At the r2SCAN with HSE06's shift level, a-In2Ge3Te5 (remark: a learned potential made the glass) shows an index of refraction at 1550 nm of 4.473.
At the r2SCAN+rVV10 level, a-Sn-Ga-Si-In-O (cation ratio Sn:Ga:Si:In = 45:30:16:9) (remark: a learned potential made the glass) shows a mass density ρ_m of 5.515 g cm⁻³, an elastic modulus of 106 GPa, a mean cationic coordination number ⟨CN⟩ of 5.17, a bond length (mean) of 1.973 Å and a formation energy E_f of -2.00 eV atom⁻¹.